Computed values

Formula, Space group, System, Method, Remark, Result
AlB2-type VB2, P6/mmm, [0001]–[1-100] shear strain: +3%, DFT-LDA, without LO-TO splitting, highest phonon wavenumber at q = 0 (without LO–TO splitting) 956 1/cm
In3Al2GaP6 (indium aluminum gallium phosphide), C2/m, -, HSE06 hybrid DFT, -, cell volume per atom 18.4 A^3/atom